Simulation summary

1. CsCl-type strontium monotelluride: M06-SX effective mass of electrons 0.33 m0